Simulation summary

| Compound | Case | Theory | Remark | Ir-C distance in the transition state (breaking bond) [Å] | Magnitude of the transition state's imaginary frequency (rigid slab) [cm-1] | Net Bader charge on the adsorbate in the transition state [e] | Zero-point correction to the forward barrier [eV] |
|---|---|---|---|---|---|---|---|
| the reaction Ir(EtCp)(cod)* → Ir(cod)* + (EtCp)* on Ir(211) precovered with 7.7 CO per nm² | 1.82 nm² cell, cod: 1,5-cyclooctadiene | rev-vdW-DF2 | DFT didn't follow the whole path | 2.30 | 47 | 0.68 | -0.05 |